Calculated properties

- anatase titanium(IV) oxide, vacant Ti site (Va_Ti), charge -3, spin 1/2, about C2v symmetry, nucleus: Ti with 6 O at 1.80 to 2.16 Å, 1.98 Å from the atom with the most spin, mean of 2 alike: r2SCAN on HSE06 geometries (remark: this charge is never the stable one) nuclear quadrupole coupling constant C_Q of ⁴⁷Ti -15.6 MHz, ∫(ρ↑ − ρ↓) dV over the atom's Voronoi cell -0.030 electrons